First-principles data

Calculations on interstitial Ru in amorphous Si2N2O (q = -1, EF = Eg/2 above the VBM, average of the lowest-energy sites of all cells) with r²SCAN+rVV10 on r²SCAN geometries (remark: not checked against measurements; a learned potential made the glass; the guest binds to a flaw of the glass in some cells; the glass settled further in some cells) yield a heat of solution relative to bulk Ru of 2.48 eV and an insertion energy relative to an isolated Ru atom of -4.19 eV.
Calculations on F at the O position in monoclinic Ga2O3 (minimum-energy configuration at every charge state) with HSE (remark: not checked against measurements) yield a ΔE_form at ε_vol = -1.5% (hydrostatic), q = +1, EF at VBM of 26 meV, a ΔE_form at ε_vol = +1.5% (hydrostatic), q = +1, EF at VBM of -28 meV, a formation enthalpy change of the defect in charge state +1 with -2% equibiaxial strain in the (001) plane, Fermi energy at the valence-band edge of 28 meV, a formation enthalpy change of the defect in charge state +1 with +2% equibiaxial strain in the (001) plane, Fermi energy at the valence-band edge of 59 meV, a strain-induced shift in formation energy for charge state q = +1 with EF at the valence band maximum, uniaxial stress along [100], ε = -1% of -17 meV and a strain-induced shift in formation energy for charge state q = +1 with EF at the valence band maximum, uniaxial stress along [100], ε = +1% of 18 meV.
Calculations on thermal ALD of Rh on Rh(111) from Rh(C2H4)2Cp, then chd (doses: 10 Pa for 2 s then 100 Pa for 10 s, with 5 s purges, chd: 1,3-cyclohexadiene) with a mean-field microkinetic model on rev-vdW-DF2 (worse than guessing on published processes) (remark: this model missed its lab check; the model has no sink for the precursor's carbon, so any that stays limits growth; no growth of Rh, with solid C favoured; that may be false, as this functional puts deposition too far uphill) yield a net growth per cycle (GPC) of Rh at 100 °C of 0.081 atoms/nm², a net growth per cycle (GPC) of Rh at 300 °C of 0.0087 atoms/nm² and a net growth per cycle (GPC) of Rh at 400 °C of 0.011 atoms/nm².
With r²SCAN with HSE06 band edges, we obtain for Re at the Ga position in wurtzite GaN (P6_3mc) (growth conditions chosen to minimise the dopant's formation energy, chemical potentials of 0 eV (Re) and -0.27 eV (Ga) referenced to the elements) (remark: not checked against measurements) a formation energy (charge +2, Fermi level at VBM) of -0.13 eV, a formation energy (charge +1, Fermi level at VBM) of 1.98 eV, a formation energy (charge 0, Fermi level at VBM) of 4.87 eV and a ΔHf (EF = E_VBM + Eg/2) of 3.09 eV.
Calculations on an In atom (bonded to 4 O; 2.20 Å from the defect) at an O vacancy (charge +2; the missing O was bonded to 2 In and 2 Zn; nearest metals In at 2.2 Å, Zn at 2.2 Å, Zn at 2.2 Å, In at 2.3 Å and Zn at 3.6 Å) in amorphous multicomponent oxide with In, Ga and Zn cations in a mole ratio of 5:1:6 with HSE06 on r²SCAN geometries (remark: such values missed their lab check, which had only other elements; a learned potential made the glass; includes a lasting rearrangement of the glass) yield a ¹¹⁵In NQCC (C_Q) of -338 MHz.
Calculations on the SiHI* → SiH* + I* step on a NiSi(111) slab with non-spin-polarized r²SCAN+rVV10//rev-vdW-DF2 in VASP (remark: the same calculation in rev-vdW-DF2 missed its lab check; these minima needn't be the lowest) yield a forward activation energy from the local minimum immediately preceding the transition state of 0.288 eV and an ETS − E(local minimum just after the TS) of 0.918 eV.
With r²SCAN+rVV10, we obtain for a C atom (in C2H8NSi; bonded to 3 H and N; one of 2 alike) of the adsorbed product of the step O-SiH(NMe2)2* → O-SiH2(NMe2)* + MeN=CH2 (earlier: SiH(NMe2)3 binds at O-H and loses NMe2 as HNMe2) on α-cristobalite SiO2(101) slab with single (Q3) silanols at a coverage of 4.9 nm⁻² (surface concentration Γ = 0.61 nm⁻²) (remark: the product may have lower forms) a smallest bond length d(C–H) of 1.09 Å, a longest C-H bond distance of 1.10 Å, a C-N bond distance of 1.47 Å and a height h above the top non-H atom of the adsorbate-free slab of 1.7 Å.
Calculations on one Bi adatom on unsupported graphene with a four-atom hole (a C and its three first neighbours) whose 6 dangling bonds are each passivated by one H with rev-vdW-DF2 on r²SCAN+rVV10 geometries (remark: the same calculation in r2SCAN+rVV10 missed its lab check; may not be converged) yield an E_bind at the most favourable binding site, free-atom reference, positive when bound of 0.76 eV, a transition-state energy relative to the isolated atom, for passage through the sheet of 0.60 eV, an energy at the most stable site relative to an adatom on the pristine sheet of -0.58 eV and an energy at the through-sheet saddle point with respect to an adatom on the defect-free sheet of 0.79 eV.
With r²SCAN-D4//ωB97X-D3(BJ), we obtain for the gas-phase dissociative ionization e⁻ + WF6 → WF5⁺ + F + 2 e⁻ (remark: not checked against measurements) a reaction threshold energy from thermochemistry at 0 K of 14.12 eV.
With PBEsol ΔSCF on r²SCAN+rVV10 geometries, we obtain for a surface O atom (bonded to H and 3 Al; donating an H bond to O; 0.1 Å below the adsorbate-free surface's top heavy atom) beside reacted CF3COOH (split into C2F3O2 (on Al) and H (on O)) on pristine (0001) facet of α-phase Al2O3 (surface concentration Γ = 0.73 nm⁻²) (remark: its lab check passed, but had no case like this; other products may be lower) an EB(O 1s) (adsorbate-free surface E_vac = 0, calibrated to one experimental line) of 537.59 eV and a ΔEB(O 1s) relative to the substrate line of 2.13 eV.
Calculations on L11 PtCu (R-3m) with r²SCAN (remark: not checked against measurements) yield an a-axis ρ₀λ figure of merit in the constant-mean-free-path approximation of 6.73 ×10⁻¹⁶ Ω m², a resistivity–mean free path product for transport along c, constant-λ approximation of 15.2 ×10⁻¹⁶ Ω m² and a product of bulk resistivity and electron mean free path, averaged over current directions, with constant mean free path of 8.27 ×10⁻¹⁶ Ω m².
With B2GP-PLYP-D3(BJ)//ωB97X-D3(BJ), we obtain for the gas-phase dissociative ionization e⁻ + AsH2(NEt2) → AsH2 + NEt2⁺ (rearranged) + 2 e⁻ (remark: not checked against measurements) a reaction threshold energy from thermochemistry at 0 K of 7.29 eV.
With B3LYP-D4/C-PCM, we obtain for the aqueous cleavage of the Sn-O bond of Sn(OH)3-OZn(OH)(H2O)2 (a cluster model of an oxide of In, Ga, Zn or Sn, such as IGZO or ITO) by OH⁻ (hydrolytic pathway, 1 M etchant, 3 added explicit waters) (remark: this method missed its lab check; the metal has fewer neighbors than in many solids, so may react far more easily than its film; the metal may hold too few waters; ωB97M-V's barriers on metals are below measured ones; forms with a further bridge, which can be much lower, were left out) a free energy rise between the two structures that determine the ωB97M-V barrier (25 °C) of 49.7 kJ mol⁻¹.
With harmonic transition-state theory on RPBE//rev-vdW-DF2, we obtain for the reaction Ti(NH)F4* → TiF4* + NH* on N/Ti-terminated TiN(100) (remark: the barrier may be too low, as DFT didn't follow the whole path) a log10 of the rate constant of the forward reaction in s⁻¹ at 200 °C of -10.7, a log10 of the rate constant of the forward reaction in s⁻¹ at 300 °C of -6.6, a log10 of the rate constant of the forward reaction in s⁻¹ at 400 °C of -3.7 and a lg(k_rev/s⁻¹) at 300 °C, site-normalised, unit coverages of 0.3.
With HSE06 on r²SCAN geometries, we obtain for an O atom (bonded to 1 In and 2 Ga; 2.89 Å from the defect) at an O vacancy (charge +2; the missing O was bonded to 1 In, 1 Ga and 1 Zn; nearest metals In at 2.2 Å, Zn at 2.7 Å, Ga at 2.8 Å, Zn at 3.0 Å and Zn at 3.2 Å) in amorphous InGaZnO4 of low density (5.24 g/cm³) (remark: such values missed their lab check; a learned potential made the glass) a C_Q(¹⁷O) of 5.36 MHz.
With harmonic transition-state theory on rev-vdW-DF2, we obtain for dissociation of adsorbed HN(CH3)2 into N(CH3)2* and H* on Al-terminated RuAl(100) (remark: this method missed its lab check on barriers) a log10 of the rate constant of the forward reaction in s⁻¹ at 200 °C of 5.3, a log10 of the rate constant of the forward reaction in s⁻¹ at 300 °C of 6.7, a log10 of the rate constant of the forward reaction in s⁻¹ at 400 °C of 7.8, a lg(k_rev/s⁻¹) at 300 °C, site-normalised, unit coverages of 4.7 and a common logarithm of the reaction probability per molecule striking the surface from the gas at 300 °C of -1.0.